First-principles data

Compound; Space group; Method; Mean Bader atomic volume of lanthanum [Å³]; Mean Bader atomic volume of silicon [Å³]; Mean Bader atomic volume of phosphorus [Å³]; Mean Bader atomic volume of chlorine [Å³]
La8SiP3Cl4; R-3m; r2SCAN+rVV10; 24.3; 33.8; 31.2; 27.7